Bi10Mo3O24 [C2] was studied in hybrid DFT (HSE06), where its clamped-ion dielectric permittivity ε(∞) equals 4.87, its n equals 2.21, its birefringence equals 0.051, its R (below Eg) equals 0.142 and its electronic polarizability αe equals 78.4 Å³ per formula unit.